First-principles data

When ordered InTe0.25S0.75 [#42] is calculated with HSE06 (remark: doubtful: the cell and its end members may not have kept one structure), the mixing enthalpy with respect to I4/mcm InTe and I4/mcm InS is 22.64 meV per atom.